* NbCr(1 1 0) surface in Pm-3m, No. 221, thickness t = 10.8 Å: hybrid DFT (HSE06) E$_{vac}$ − E$_F$ 4.62 eV
* Th$_2$NSbO, thin film exposing the (100) face, ~10 Å thick: HISS E$_{vac}$ − E$_F$ 2.99 eV
* Hf$_2$ZnC(10-10) surface in P6$_3$/mmc, No. 194, thickness t = 11.2 Å: DFT-PBEsol E$_{vac}$ − E$_F$ 3.96 eV
* Zr2TiNb2N5 in I4mm, (110) surface, 8.8 Å film: DFT-PBEsol E$_{vac}$ − E$_F$ 2.72 eV
* Ti2SbTe2 in R-3m, sheet, 3 layers: mBEEF E$_{vac}$ − E$_F$ 4.99 eV
* LaYP$_2$(11-20) surface in R-3m, No. 166, thickness t = 10.2 Å: DFT (LDA) E$_{vac}$ − E$_F$ 3.77 eV
* LaRhSn$_2$(0 0 1) surface in Cmcm, No. 63, thickness t = 6.9 Å: r2SCAN+SOC E$_{vac}$ − E$_F$ 4.03 eV
* ZrCoZn(10-10) surface in P-62m, No. 189, thickness t = 17.6 Å: DFT-PBEsol E$_{vac}$ − E$_F$ 3.81 eV
* Li2RuSnO6 in Pnn2, (100) facet, 7.4 Å film: DFT (r2SCAN) E$_{vac}$ − E$_F$ 6.07 eV
* Hf$_2$Te$_3$(1 0 0) surface in P2$_1$/m, No. 11, thickness t = 13.9 Å: r2SCAN+SOC E$_{vac}$ − E$_F$ 4.28 eV
* Hf$_2$NiCu$_3$Ga$_2$(11-20) surface in P3m1, No. 156, thickness t = 8.2 Å: HSEsol E$_{vac}$ − E$_F$ 4.60 eV
* CaFe$_2$SiP(1 0 0) surface in I4mm, No. 107, thickness t = 7.7 Å: WC E$_{vac}$ − E$_F$ 3.63 eV